Simulation summary

formula; system; method; remark; size of the quadrupole coupling C_Q of ⁷¹Ga (mean over the 7 sites where it's bonded to 4 O) [MHz]
InGaZnO4 (amorphous); metal with a share of the trapped electrons at an O vacancy (charge 0); r2SCAN meta-GGA; "such values missed their lab check; a learned potential made the glass; some sites may ionize in a larger cell; some sites include a lasting rearrangement of the glass"; 20.0